First-principles data

| Crystal | System | Method | Mean electron mass [m_e] |
|---|---|---|---|
| Bi5SbTe9 | two-dimensional (2D) nanosheet, +0.5% biaxial strain in its plane | PBEsol | 0.09 |